DFT results

Compound & System & Functional & Remark & Result \\
\hline
OH-terminated amorphous HfO$_{2}$ (6.7 OH nm⁻²) & reaction HfCl4 → HfCl3* + Cl* at a full inhibitor layer of butanoic acid (bound by nPrCOOH + OH* → C4H7O2* + H2O; 5.0 per nm²), surface cell area 1.19 nm² & optB88-vdW//r²SCAN+rVV10 & not checked against measurements; one patch of a glass that a learned potential made; the inhibitors move aside, over an unknown barrier; the top may be a constrained point on the way into the layer; the top of the way in, as none of the reaction's own was located & TS energy relative to separated reactants 0.92 eV; shift of the transition-state energy by the inhibitor, inhibited less uninhibited surface, each at its best site 2.93 eV \\
bare TiN(100) slab & reaction [C2F3O2]* + Mo(CO)6 → [C2F3O2]Mo(CO)5* + CO at a full inhibitor layer of CF3COOH (bound by CF3COOH → C2O2F3* + ½ H2; 5.6 per nm²), A = 1.78 nm², P = 10 Pa & transition-state theory on rev-vdW-DF2//r²SCAN+rVV10 & not checked against measurements; from a constrained structure, not a true saddle; with estimated vibrations & lg(k/s⁻¹) for the reaction starting from the adsorbed state, 250 °C -58.6 \\
OH-terminated amorphous SiO$_{2}$ (4.1 OH nm⁻²) & bis(N,N'-diisopropylacetamidinato)manganese adsorbed, A = 1.45 nm², P = 10 Pa & transition-state theory on optB88-vdW//r²SCAN+rVV10 & not checked against measurements; one patch of a glass that a learned potential made; the slab has a lower form & log₁₀ of the equilibrium fractional surface coverage of the undissociated molecule at 250 °C, reactions excluded 0.0 \\
bare W(110) & WF6 adsorbed on a full inhibitor layer of acetic acid (bound by AcOH → C2H3O2* + ½ H2; 7.4 per nm²), less one molecule per cell,, 1.48 nm² cell, gas at 10 Pa & transition-state theory on r²SCAN+rVV10 & not checked against measurements; the adsorbed precursor is ionized, so this holds only at about one per cell; with estimated vibrations & log₁₀ of the equilibrium fractional surface coverage of the undissociated molecule at 400 °C, reactions excluded -4.1 \\
bare Ru(0001) & reaction Ru(tmm)(CO)3 → Ru(tmm)(CO)2* + CO* (Ru(tmm)(CO)3 = tricarbonyl(trimethylenemethane)ruthenium) at a full inhibitor layer of (dimethylamino)trimethylsilane (bound by SiMe3(NMe2) → SiC5H14N* + ½ H2; 1.9 per nm²), 1.57 nm² cell, gas at 10 Pa & transition-state theory on r²SCAN+rVV10 & not checked against measurements; from a constrained structure, not a true saddle; the inhibitors move aside, over an unknown barrier; the inhibitors turn to a higher form, which may not be needed; the top may be a constrained point on the way into the layer; with estimated vibrations & Arrhenius activation energy E$_{a}$ with the adsorbed state as initial state, T = 250 °C 1.11 eV; lg(k/s⁻¹) for the reaction starting from the adsorbed state, 250 °C 1.3 \\
pristine Cu(111) & reaction Ru(tmm)(CO)3 → Ru(tmm)(CO)2* + CO* (Ru(tmm)(CO)3 = tricarbonyl(trimethylenemethane)ruthenium) at a full inhibitor layer of 1,3-diisopropylimidazol-2-ylidene (bound by IiPr → IiPr*; 1.3 per nm²), surface cell area 1.48 nm² & optB88-vdW//r²SCAN+rVV10 & not checked against measurements; the inhibitors move aside, over an unknown barrier & ΔE, separated reactants → adsorbed products -0.26 eV \\